First-principles data

According to r²SCAN+rVV10, CdAlAsSe (R3m) has a computed band gap of 1.62 eV.

According to r²SCAN+rVV10, Sr8As5Te (I-4) has a computed band gap of 0.00 eV.

According to hybrid DFT (HSE06), In2SnSe (I-42d) has a computed band gap of 0.13 eV.

According to hybrid DFT (HSE06), BiAuCl6 (P-1) has a computed band gap of 2.74 eV.

According to HSEsol, Ca7PtSn4Se16 (P-1) has a computed band gap of 0.97 eV.

At the hybrid DFT (HSE06) level, Bi16O16(SO3)7(SeO3) (P1) shows a computed band gap of 3.99 eV.

According to DD-r²SCANH with spin-orbit coupling, Ag5Au3S4 (P1) has a computed band gap of 1.96 eV.

According to DFT (r2SCAN), Li2AgGa2 (R-3m) has a computed band gap of 0.00 eV.

According to hybrid DFT (HSE06), Ba2InGaO5 (Imma) has a computed band gap of 2.94 eV.

According to DFT (r2SCAN), Ca4Cu3Al (Pmm2) has a computed band gap of 0.00 eV.

According to hybrid DFT (HSE06), CuInCr4S8 (F-43m) has a computed band gap of 1.84 eV.

According to DFT (r2SCAN), RhPt3 (I4/mmm) has a computed band gap of 0.00 eV.

At the r²SCANh level, PbY16Zn7S32 (P-43m) shows a computed band gap of 1.95 eV.

At the HSEsol level, MgIn8Ga16Al6PoO48 (C2) shows a computed band gap of 3.40 eV.

At the hybrid DFT (HSE06) level, CdGaAsS (Pca2_1) shows a computed band gap of 1.72 eV.

At the r²SCAN+D4 level, Sb3AsS6 (Pmc21) shows a computed band gap of 1.06 eV.

According to r²SCAN+U, CuB4O7 (Cmcm) has a computed band gap of 2.46 eV.

According to r²SCANh, Li3LaAs2 (P-3m1) has a computed band gap of 1.15 eV.

At the hybrid DFT (HSE06) level, Y24Al7IrO48 (P1) shows a computed band gap of 2.30 eV.

At the r²SCAN+U level, Mg2VO4 (I4/mmm) shows a computed band gap of 1.06 eV.

According to hybrid DFT (HSE06), BaAl2Si2O8 (P-3) has a computed band gap of 6.72 eV.

At the hybrid DFT (HSE06) level, Sn2(BF4)F3 (Pnma) shows a computed band gap of 5.41 eV.

At the HSEsol level, Sr8Hg8OS15 (P1) shows a computed band gap of 3.06 eV.

According to r²SCAN+U, Ba2YCoO5 (P2_1/c) has a computed band gap of 1.95 eV.